Calculated properties

Within DFT (r2SCAN), tetragonal Ta$_{5}$W$_{4}$Mn [P4/mmm] is found to have a net magnetic moment μ of 0.00 μB per atom. orthorhombic Sr$_{2}$Au$_{5}$Si$_{3}$ [Ibam] was studied in DFT (r2SCAN), where its mean Bader charge on strontium atoms equals 1.45 e, its mean Bader charge on gold atoms equals -0.89 e and its mean Bader charge on silicon atoms equals 0.51 e. Within r2SCAN+U, tetragonal Tl$_{2}$MnCrF$_{6}$ [I4/mmm] is found to have an electron effective mass of 0.48 mₑ. monoclinic Ca$_{2}$NiSn$_{2}$ [C2/m] was studied in DFT (r2SCAN), where its N_3d(E$_{F}$) of Ca in states/(eV·Ca atom) equals 0.31, its N_3d(E$_{F}$) of Ni in states/(eV·Ni atom) equals 0.62, its N_5s(E$_{F}$) of Sn in states/(eV·Sn atom) equals 0.024 and its N_5p(E$_{F}$) of Sn in states/(eV·Sn atom) equals 0.46. Within r2SCAN+rVV10, monoclinic Nb$_{2}$PdTe$_{5}$ [C2/m] is found to have a mean Bader charge on palladium atoms of -0.17 e, a mean Bader charge on niobium atoms of 1.21 e and a mean Bader charge on tellurium atoms of -0.45 e. Ba2MnF6 [I4/mmm] was studied in r2SCAN+U, where its energy above the convex hull equals 23 meV atom⁻¹ and its theoretical density equals 5.18 g/cc. HoNi2B2 [#15] was studied in DFT (r2SCAN), where its reflectance (λ = 450 nm) equals 45 %, its reflectance (λ = 550 nm) equals 52 %, its reflectance (λ = 633 nm) equals 51 % and its reflectance (λ = 650 nm) equals 53 %. La3Y [P-6m2] was studied in DFT (r2SCAN), where its V/N equals 36.8 A^3/atom. monoclinic Al$_{2}$O$_{3}$ [C2/m] was studied in DFT (r2SCAN), where its elastic constant C$_{44}$ equals 100 GPa, its elastic constant C$_{55}$ equals 95.3 GPa, its elastic constant C$_{66}$ equals 145 GPa, its elastic constant C$_{15}$ equals 33.5 GPa, its elastic constant C$_{25}$ equals -38.1 GPa and its elastic constant C$_{35}$ equals -7.5 GPa. Within r2SCAN shifted to the HSE06 gap, monoclinic CrPaSe$_{4}$ [C2/c] is found to have a long-wavelength refractive index of 3.58, a clamped-ion dielectric permittivity ε(∞) of 12.9, a n at 589 nm of 4.30, a birefringence in the long-wavelength limit of 0.192, a 589 nm birefringence of 0.363 and a direct-transition absorption onset at α = 1 × 10⁴ cm⁻¹ of 1.30 eV. monoclinic BaRh$_{2}$In$_{2}$ [C2/m] was studied in DFT (r2SCAN), where its mean Bader charge on barium atoms equals 1.27 e, its mean Bader charge on rhodium atoms equals -0.79 e and its mean Bader charge on indium atoms equals 0.16 e. Within hybrid DFT (HSE06), monoclinic Rb$_{5}$P$_{4}$ [C2/m] is found to have a computed VBM–CBM gap of 0.66 eV.